crystal & method & remark & result \\
\hline
Mg(OH)2 on InSe & HSE06 with r2SCAN's spin-orbit shift & - & calculated lower sheet's gap 2.39 eV; calculated upper sheet's gap 4.69 eV \\
SrTiO₃(100)/Cu₂CdSnTe₄(001) & r2SCAN+rVV10 & - & work of separation 0.614 J/m²; shortest distance across 1.92 Å; interface dipole -1.90 eV \\
Cu₂ZnGeSe₄(001) grown on PtP₂(100) & r2SCAN+rVV10 with HSE06 band edges & - & valence offset (film less substrate) 0.527 eV; conduction offset (film less substrate) -0.435 eV \\
C2 Ni5Ge3(001) on P63mc GaN(10-10) & r2SCAN+rVV10 & - & shortest distance across 1.95 Å; interface dipole 0.251 eV \\
La₃Mg on a SiO₂ substrate & r2SCAN with HSE06 band edges & a learned potential made the glass; doubtful & hole barrier 6.00 eV \\
Nb₂GaC(0001)/SrCl₂(111) & r2SCAN+rVV10 & - & shortest distance across 2.66 Å; interface dipole 1.35 eV \\
PbI₂/WSi₂N₄ van der Waals heterostructure & r2SCAN+rVV10 & - & binding energy 13.2 meV/Å²; spacing 3.52 Å; interface dipole 0.0558 eV \\
ZnO(10-10) grown on IrF₃(01-12) & r2SCAN+rVV10 with HSE06 band edges & - & valence offset (film less substrate) -0.868 eV; conduction offset (film less substrate) -1.58 eV \\
Cu₂HgSiTe₄(001)/GaTe(20-1) & r2SCAN+rVV10 & - & work of separation 0.259 J/m²; shortest distance across 2.63 Å; interface dipole 0.353 eV \\
InGaAs₂(112) [zincblende (110)]/SrSnO₃(001), coincidence cell 2 & r2SCAN+rVV10 & - & work of separation 1.30 J/m²; shortest distance across 1.95 Å; interface dipole 1.02 eV \\
P6/mmm ScB2(0001) on P21/c Sr2B2O5(001), fit 3 & r2SCAN+rVV10 with HSE06 band edges & this method failed a lab check: a barrier's change between two metals on one substrate & electron barrier 3.66 eV; hole barrier 2.51 eV \\
Zr₃Mo on a SiO₂ substrate & DFT (r2SCAN) & a learned potential made the glass & effective work function 3.73 eV; work function of the parted electrode 3.27 eV; unrelaxed work of separation 3.13 J/m² \\
Fm-3m ZrB12(111) on R-3m Ti5Al2C3(0001) & r2SCAN+rVV10 & - & work of separation 8.05 J/m²; shortest distance across 2.41 Å; contact potential 1.33 eV \\
TiN(100)/NaF(100) & r2SCAN+rVV10 & - & shortest distance across 2.43 Å; interface dipole 1.12 eV \\
Sn(100)/Sb(0001), coincidence cell 2 & r2SCAN+rVV10 & - & work of separation 0.536 J/m²; shortest distance across 3.09 Å; contact potential -0.101 eV \\
ZnTe(110) grown on LaInO₃(001) & r2SCAN+rVV10 with HSE06 band edges & - & valence offset (film less substrate) 2.33 eV; conduction offset (film less substrate) 0.0126 eV \\
YCo₅(10-10)/NiSi(111) & r2SCAN+rVV10 & - & work of separation 4.31 J/m²; shortest distance across 2.27 Å; contact potential -0.0330 eV \\
film of PdCoO₂(01-15) on MgTe₂(100) & r2SCAN+rVV10 with HSE06 band edges & this method failed a lab check: a barrier's change between two metals on one substrate & electron barrier 1.23 eV; hole barrier 0.514 eV \\
TeO₂(100) grown on InBO₃(10-14) & r2SCAN+rVV10 with HSE06 band edges & - & valence offset (film less substrate) 0.735 eV; conduction offset (film less substrate) 0.101 eV \\
HfSeS on PdS2 & HSE06 with r2SCAN's spin-orbit shift & - & calculated lower sheet's gap 2.21 eV; calculated upper sheet's gap 1.41 eV \\
Pnma NiSi(111) on R-3m CaGa2As2(10-14) & r2SCAN+rVV10 & - & shortest distance across 2.31 Å; interface dipole 0.934 eV \\
TiC(110) covered by Cu(111) & r2SCAN+rVV10 & - & spacing 1.81 Å \\
GaN–Hf₀.₅Sn₀.₅O₁.₂₂N₀.₅₂ interface & r2SCAN with hybrid band edges & a learned potential made the glass & hole barrier 0.302 eV \\
film of Rh(100) on SrTiN₂(001) & r2SCAN+rVV10 with HSE06 band edges & this method failed a lab check: a barrier's change between two metals on one substrate & electron barrier 0.305 eV; hole barrier 1.61 eV \\